DFT results

WC+SOC run on Mg₆Rh₂Pt in P3̄m1, #164, -1% isotropic strain within the (0001) plane finished: density of states N(E) averaged over approximately E_F ± 0.2 eV = 0.290 states/eV per atom
r2SCAN run on Ti5Rh3 in P4/mmm finished: density of states N(E) averaged over approximately E_F ± 0.2 eV = 0.694 states/eV per atom
LDA run on SnSbAs₂ in R3m, #160 finished: density of states N(E) averaged over approximately E_F ± 0.2 eV = 0.426 states/eV per atom, average Fermi velocity = 8.156 10⁵ m/s, VRH shear modulus G = 9.57 GPa, modulus of elasticity (Hill average) = 26.84 GPa, elastic constant C11 = 90.58 GPa, elastic constant C12 = 44.41 GPa
PBEsol run on ZnAu₂Ga in P6₃/mmc, #194, at a pressure of 5 GPa finished: density of states N(E) averaged over approximately E_F ± 0.2 eV = 0.190 states/eV per atom
PBEsol run on AsAlNSb in P3m1, #156, in the unit cell of InAlNSb finished: density of states N(E) averaged over approximately E_F ± 0.2 eV = 0.338 states/eV per atom
r2SCAN run on AlB₄N₃As₂ in R3m, #160 finished: density of states N(E) averaged over approximately E_F ± 0.2 eV = 0.062 states/eV per atom
rev-vdW-DF2 run on BaCuZn₃ in Pm3̄m, #221 finished: density of states N(E) averaged over approximately E_F ± 0.2 eV = 0.622 states/eV per atom
LDA run on Cr₃As in Pm3̄n, #223 finished: density of states N(E) averaged over approximately E_F ± 0.2 eV = 0.767 states/eV per atom
optB88-vdW run on HgInSb in C2/m, #12, in the unit cell of HgBiSb finished: density of states N(E) averaged over approximately E_F ± 0.2 eV = 0.523 states/eV per atom
LDA run on Ta₃Ir₂ in P4/mmm, #123 finished: density of states N(E) averaged over approximately E_F ± 0.2 eV = 0.846 states/eV per atom
r2SCAN-L run on 1T-PtSe2 in P-3m1, +1.12% shear strain between [1-100] and [11-20] finished: density of states N(E) averaged over approximately E_F ± 0.2 eV = 0.165 states/eV per atom, average Fermi velocity = 3.265 10⁵ m/s
r2SCAN run on CoNiRu₆ in Cmmm, #65, in the unit cell of CoNiCu₆ finished: density of states N(E) averaged over approximately E_F ± 0.2 eV = 1.120 states/eV per atom, electron spin polarization in an energy window around E_F = -7.75 %, largest on-site spin moment = 1.901 μ_B
PBEsol run on Ta₂Mo₅ in C2/m, #12 finished: density of states N(E) averaged over approximately E_F ± 0.2 eV = 0.508 states/eV per atom, VRH shear modulus G = 115.2 GPa, modulus of elasticity (Hill average) = 301.4 GPa, Poisson's ratio ν_H in the Hill approximation = 0.308, polycrystalline longitudinal sound velocity = 5.750 km s⁻¹, aggregate shear-wave velocity V_S = 3.030 km s⁻¹
PBEsol run on Mg₃Y₃AuSi₂ in P6̄2m, #189 finished: density of states N(E) averaged over approximately E_F ± 0.2 eV = 0.280 states/eV per atom, VRH shear modulus G = 54.30 GPa, modulus of elasticity (Hill average) = 132.6 GPa, elastic constant C11 = 141.7 GPa, elastic constant C12 = 31.67 GPa, elastic constant C13 = 61.56 GPa
r2SCAN run on Hf₂VNiSi₄ in Pmm2, #25 finished: density of states N(E) averaged over approximately E_F ± 0.2 eV = 0.469 states/eV per atom
r2SCAN+SOC run on TaZrSe₂ in P6₃/mmc, #194 finished: density of states N(E) averaged over approximately E_F ± 0.2 eV = 1.042 states/eV per atom